DFT results

Task: estimate the r2SCAN+rVV10 result for the (110) face of Cu2AgAsTe4 (I-42m, tetragonal).
Answer: γ_surf 0.4 J/m^2

Q: What does DFT-r2SCAN give for the (11-1) face of VHf7Sr8N16 (C2/m, monoclinic) (remark: may be polar)?
A: The γ_surf is 1.0 J/m^2.